Simulation summary

1. gaseous Co(OC6H5)Cp: ωB97M-V//ωB97X-D3(BJ) (remark: a ground state's spin is unsure) doublet–quartet energy difference E(doublet) − E(quartet) 32.2 kJ/mol
2. gaseous Ir(NH2)2F4: r²SCAN-D4//ωB97X-D3(BJ) (remark: the doublet is spin-contaminated, so the true gap may be twice this; strong spin-orbit coupling is left out) doublet–quartet energy difference E(doublet) − E(quartet) 21.7 kJ/mol